Computed values

According to r²SCAN+rVV10, NaPbBi (Cmc2₁) has a resistivity–mean free path product along the worst axis of 97.3 ×10⁻¹⁶ Ω m².
At the r2SCAN meta-GGA level, VCrNiPt (Pmmm) shows a resistivity–mean free path product along the worst axis of 13.2 ×10⁻¹⁶ Ω m² and a charge-current spin polarization Pj of -19 %.
According to r2SCAN meta-GGA, Cu₇ZnAl₄ (P1̄) has a resistivity–mean free path product along the worst axis of 13.8 ×10⁻¹⁶ Ω m².
According to r2SCAN meta-GGA, Hf₃Zr₂Mn (Cmmm) has a resistivity–mean free path product along the worst axis of 29.7 ×10⁻¹⁶ Ω m².
According to r2SCAN meta-GGA, Sr₂Ga₅Ge (Cmcm) has a resistivity–mean free path product along the worst axis of 40.5 ×10⁻¹⁶ Ω m².
At the r2SCAN meta-GGA level, AlGe (Cmc2₁) shows a resistivity–mean free path product along the worst axis of 179 ×10⁻¹⁶ Ω m².
At the r2SCAN meta-GGA level, RuAgP (P4/nmm) shows a resistivity–mean free path product along the worst axis of 51.3 ×10⁻¹⁶ Ω m².
At the r2SCAN meta-GGA level, Y₂IrIn (P4/mmm) shows a resistivity–mean free path product along the worst axis of 24.9 ×10⁻¹⁶ Ω m².
At the r2SCAN meta-GGA level, K₂PuPd₃H₁₂ (R3̄m) shows a resistivity–mean free path product along the worst axis of 539 ×10⁻¹⁶ Ω m² and a charge-current spin polarization Pj of -31 %.
At the r2SCAN meta-GGA level, CaPd8Al4 (I4/mmm) shows a resistivity–mean free path product along the worst axis of 18.0 ×10⁻¹⁶ Ω m².
According to r2SCAN meta-GGA, Mg₁₄InAl (P4/mmm) has a resistivity–mean free path product along the worst axis of 10.6 ×10⁻¹⁶ Ω m².
According to r2SCAN meta-GGA, Ni5Cu2Ga2 (C2/m) has a resistivity–mean free path product along the worst axis of 13.2 ×10⁻¹⁶ Ω m².
According to r²SCAN+rVV10, BaZr2Bi2 (I4/mmm) has a resistivity–mean free path product along the worst axis of 64.1 ×10⁻¹⁶ Ω m².
According to r2SCAN meta-GGA, Y₆RuAg₅ (Cmmm) has a resistivity–mean free path product along the worst axis of 17.2 ×10⁻¹⁶ Ω m².
At the r2SCAN meta-GGA level, Hf₂CoAs (P2₁/m) shows a resistivity–mean free path product along the worst axis of 30.2 ×10⁻¹⁶ Ω m².
According to r2SCAN meta-GGA, La3Ir2Ga9 (Immm) has a resistivity–mean free path product along the worst axis of 35.8 ×10⁻¹⁶ Ω m².
At the r2SCAN meta-GGA level, TiNiPd₆ (P4/mmm) shows a resistivity–mean free path product along the worst axis of 19.9 ×10⁻¹⁶ Ω m².
According to r2SCAN meta-GGA, Sc₂Mn₄Si₅ (Ibam) has a resistivity–mean free path product along the worst axis of 121 ×10⁻¹⁶ Ω m².
At the r2SCAN meta-GGA level, LaAu₂Si₂ (I4/mmm) shows a resistivity–mean free path product along the worst axis of 18.1 ×10⁻¹⁶ Ω m².
According to r2SCAN meta-GGA, ScPd₂Au₆ (C2/m) has a resistivity–mean free path product along the worst axis of 19.1 ×10⁻¹⁶ Ω m².
According to r²SCAN+rVV10, Ba₂Ag₄Bi₃Sb (P4̄m2) has a resistivity–mean free path product along the worst axis of 82.7 ×10⁻¹⁶ Ω m².
According to r2SCAN meta-GGA, MgAuZn (P-62m) has a resistivity–mean free path product along the worst axis of 15.0 ×10⁻¹⁶ Ω m².
According to r2SCAN meta-GGA, Li₃Si₉B₃₆C (R3m) has a resistivity–mean free path product along the worst axis of 41.0 ×10⁻¹⁶ Ω m².
At the r2SCAN meta-GGA level, Ba₃YZr₂O₉ (P3̄m1) shows a resistivity–mean free path product along the worst axis of 54.0 ×10⁻¹⁶ Ω m² and a charge-current spin polarization Pj of -100 %.